At the PBEsol level, a film with its surfaces parallel to the (10-10) planes of BiAu (approx. thickness 12 Å, Sb instead of the outermost Bi) shows a vacuum work function of 4.5 eV. According to BEEF-vdW, the (100) surface plane of Ru2YbSi2 (space group I4/mmm) (6.2 Å thin film) has a vacuum work function of 4.5 eV. At the LDA level, the (001) surface plane of Al6Ga2Co (space group Immm) (6.2 Å thin film) shows a vacuum work function of 4.5 eV. According to PBEsol, the (010) surface plane of Al8CuRu3 (space group Immm) (8.3 Å thin film) (remark: doubtful) has a vacuum work function of 3.3 eV. According to mBEEF, the (001) surface of RuGa2 (space group Fddd) (13.0 Å film) has a vacuum work function of 4.5 eV. According to PBEsol, the (010) surface plane of Sn4NiLa2 (space group Amm2) (11.3 Å thin film) has a vacuum work function of 3.7 eV. At the r2SCAN+SOC level, a neutral Nb antisite on the Zr site (NbZr) in a sheet of NbZrHfS6 (36-site supercell) shows a vacuum work function of 5.6 eV. According to HSE06, a (100) film of Ni2InSn2 (about 9 Å thick ({100} on the underlying tetragonal axes)) has a vacuum work function of 4.4 eV. According to PBEsol, the (100) surface plane of GaNi2Ca2C (space group Immm) (6.0 Å thin film) has a vacuum work function of 3.8 eV. According to r2SCAN, the (10-11) surface plane of Al3Fe8 (space group R-3m) (3.4 Å thin film) has a vacuum work function of 4.0 eV. According to LDA, the (001) surface plane of GaPt2Si (space group P21/m) (18.7 Å thin film) has a vacuum work function of 4.4 eV. According to HSEsol, the (001) surface plane of Ti2Ge (space group P4/nmm) (14.2 Å thin film) has a vacuum work function of 3.8 eV. At the PBEsol level, Te-site Bi (BiTe) (next to 3 Hf) in a sheet of TiHf3Te8 (substitution level 1/24) shows a vacuum work function of 4.8 eV. According to OFR2, the (100) surface plane of Ni2YSb2 (space group P4/nmm) (8.7 Å thin film) has a vacuum work function of 4.2 eV. At the r2SCAN+SOC level, the (101) surface of Y3CuZn2 (space group P4/mmm) (13.2 Å film) shows a vacuum work function of 3.5 eV. According to BLYP, the (110) surface plane of Nb5Se4 (space group I4/m) (20.9 Å thin film) has a vacuum work function of 3.4 eV.